First-principles data

Calculations on Fe₃Ru intermetallic (Imm2) with PBEsol yield an electronic density of states near the Fermi level (within about 0.4 eV) of 1.223 states/eV per atom, an isotropically averaged Drude plasma energy of 6.575 eV and a directionally averaged resistivity–mean free path product of 4.787 10⁻¹⁶ Ω m².
Calculations on Ni at a substitutional site in face-centered cubic cobalt (Ni doping level: 12.5%) with PBE yield an electronic density of states near the Fermi level (within about 0.4 eV) of 1.136 states/eV per atom, an electron spin polarization in an energy window around EF of -69.54 %, a net magnetic moment of the simulation cell (spin only) of 12.03 μB and a largest local spin magnetic moment μ_spin of 1.656 μB.
Calculations on tantalum niobium nitride (TaNb₃N₄) (P6̄m2) with PBE yield an electronic density of states near the Fermi level (within about 0.4 eV) of 0.107 states/eV per atom.
With rev-vdW-DF2, we obtain for WMoP2I2 (Pmc21) an electronic density of states near the Fermi level (within about 0.4 eV) of 0.612 states/eV per atom.
Calculations on a neutral missing In atom (site 2 of 3) in In₇Bi intermetallic (P6̄m2) (24-atom supercell) with r²SCAN yield an electronic density of states near the Fermi level (within about 0.4 eV) of 0.498 states/eV per atom.
With PBE+D3(BJ), we obtain for W₂Nb₂S₅TeSe₂ (Pm) (remark: doubtful: the average over energy may be far from the value at the Fermi level itself, and can even change the other way) an electronic density of states near the Fermi level (within about 0.4 eV) of 0.341 states/eV per atom.
Calculations on N-site O in delta-hafnium nitride (sublattice concentration 1/16) with RPBE yield an electronic density of states near the Fermi level (within about 0.4 eV) of 0.291 states/eV per atom.
With r²SCAN+rVV10, we obtain for ZrCuSiAs (P4/nmm) an electronic density of states near the Fermi level (within about 0.4 eV) of 0.168 states/eV per atom.
With r²SCAN, we obtain for the (110) facet of tetragonal molybdenum monoboride (film thickness 6.6 Å) an electronic density of states near the Fermi level (within about 0.4 eV) of 0.468 states/eV per atom.
With rev-vdW-DF2, we obtain for ZrHf₂Se₄Te₂ (P3m1) an electronic density of states near the Fermi level (within about 0.4 eV) of 0.212 states/eV per atom.
Calculations on InAlAsSb (R3m) with PBEsol yield an electronic density of states near the Fermi level (within about 0.4 eV) of 0.428 states/eV per atom.
With r²SCAN, we obtain for In₃P₂As (P3̄m1) an electronic density of states near the Fermi level (within about 0.4 eV) of 0.428 states/eV per atom.